DFT results

| crystal | space group | system | theory | result |
|---|---|---|---|---|
| Ti-Nb-W-Al compound TiNb2WAl12 | Cmm2, no. 35 | neutral Nb_Al (next to 8 Al, 1 Nb, 1 Ti and 2 W), 48-site supercell | HSE06 | electronic density of states near the Fermi level (within about 0.4 eV) 0.186 states/eV per atom |
| Ca-Y-Ag-Cu compound CaYAgCu | F-43m, no. 216 | neutral v_Ca, 32-site supercell | r²SCAN+SOC | electronic density of states near the Fermi level (within about 0.4 eV) 0.706 states/eV per atom |
| CsRb4Br5 | I4/mmm | (110) surface, 13.9 Å film | optB88-vdW | E_vac − E_CBM 1.90 eV |
| In4Al3N7 | I-4m2 | C substituting for N (site 3 of 4), 7.14% C | PBEsol | theoretical max. energy gap near E_F 0.437 eV; theoretical energy separation between the highest filled and lowest empty states 0.000 eV |